Computed values

Compound, Space group, Theory, Result
Cs2EuF5, C2/m, r2SCAN, net magnetic moment μ 0.75 μB/atom
LaNiRhSbP, P4/nmm, r2SCAN, ε2 at 0.5 eV excluding the intraband (Drude) term 43; ε2 at 0.75 eV excluding the intraband (Drude) term 35; ε2 at 1 eV excluding the intraband (Drude) term 22; ε2 at 1.25 eV excluding the intraband (Drude) term 18; ε2 at 1.5 eV excluding the intraband (Drude) term 14; ε2 at 2 eV excluding the intraband (Drude) term 11
MgCdCr4O8, F-43m, r²SCAN+U, average atomic basin volume of magnesium from Bader analysis 5.4 Å3; average atomic basin volume of cadmium from Bader analysis 15.9 Å3; average atomic basin volume of chromium from Bader analysis 7.8 Å3; average atomic basin volume of oxygen from Bader analysis 12.6 Å3
Ba2CeSbO6, C2/m, HSE06, calculated smallest valence-to-conduction band separation at the same k-point 3.23 eV